Computed values

r2SCAN+rVV10, quasi-harmonic to first order gives AgIn<sub>3</sub>As<sub>2</sub>S<sub>2</sub> (P-4m2, No. 115) an average linear thermal expansion coefficient from 300 to 1000 K calculated with r2SCAN of 4.1 10⁻⁶/K, a constant-volume thermal pressure coefficient at 300 K from the r2SCAN functional of 0.64 MPa/K, an average Grüneisen parameter at 300 K (r2SCAN) of 0.43, a r2SCAN-calculated average linear thermal expansivity at T = 300 K of 3.6 10⁻⁶/K, a r2SCAN lattice thermal expansion coefficient (1/a)(da/dT) at 300 K of 3.9 10⁻⁶/K and a linear thermal expansion coefficient along the b axis at 300 K (r2SCAN) of 3.9 10⁻⁶/K.